compound, symmetry, system, functional, result
rhombohedral In3Al2NSb4, R3m, -, rSCAN, "near-Fermi-level density of states (DOS, window half-width ≈ 0.2 eV) 0.132 states/eV per atom"
tetragonal Ba3Hf2O7, I4/mmm, +0.75% biaxial strain in the (100) plane, evGW0@r²SCAN, calculated band gap 5.01 eV
monoclinic Rh3Cu6In2Sn, C2/m, -, HISS, cell volume per atom 14.3 Å³/atom
Sr3Ti2ZrO9, P-3m1, -, PBEsol, calculated band gap 2.20 eV